The (110) surface of Heusler TiCo2Sn in Fm-3m (8.5 Å film) was studied in PBEsol, where its density of states within about 0.2 eV of the Fermi level equals 0.791 states/eV per atom, its spin polarisation near the Fermi level equals 4.86 % and its largest spin moment on one atom equals 0.663 μB.
The (100) surface of PdNiSi2 in P21 (4.5 Å film) was studied in LDA, where its density of states within about 0.2 eV of the Fermi level equals 0.395 states/eV per atom.
A (001)-oriented surface of B1 indium(III) nitride (9.3 Å thick) was studied in r²SCAN, where its density of states within about 0.2 eV of the Fermi level equals 0.128 states/eV per atom.
Within PBEsol, a (110)-oriented surface of TiWAgCu2 in I4mm (7.7 Å thick) is found to have a density of states within about 0.2 eV of the Fermi level of 0.947 states/eV per atom.
Within PBEsol, the (110) surface of PtNiCu2 in Pmm2 (8.5 Å film) is found to have a density of states within about 0.2 eV of the Fermi level of 1.105 states/eV per atom.
Within PBE, the (010) surface of V2HfTa2C5 in Immm (6.6 Å film) is found to have a density of states within about 0.2 eV of the Fermi level of 0.321 states/eV per atom.
Within vdW-DF-cx, Ni3Sn2Sb2 in C2/m is found to have a density of states within about 0.2 eV of the Fermi level of 0.434 states/eV per atom.
A (100)-oriented surface of titanium aluminide (TiAl) in P4/nmm (9.8 Å thick) was studied in LDA, where its density of states within about 0.2 eV of the Fermi level equals 1.008 states/eV per atom.
The (0001) surface of Zr3Al in P63/mmc (5.0 Å film) was studied in rSCAN, where its density of states within about 0.2 eV of the Fermi level equals 1.878 states/eV per atom.
The (111) surface of GdTl3 in Pm-3m (5.5 Å film) was studied in PBEsol (remark: doubtful), where its density of states within about 0.2 eV of the Fermi level equals 0.784 states/eV per atom and its spin polarisation near the Fermi level equals 46.19 %.
A (111)-oriented surface of L12 Fe3Ni (8.1 Å thick) was studied in PBEsol, where its density of states within about 0.2 eV of the Fermi level equals 1.304 states/eV per atom, its spin polarisation near the Fermi level equals -20.50 % and its largest spin moment on one atom equals 2.601 μB.
Within PBE, a (001)-oriented surface of pyrite-type palladium diarsenide (11.9 Å thick) (remark: doubtful) is found to have a density of states within about 0.2 eV of the Fermi level of 0.228 states/eV per atom.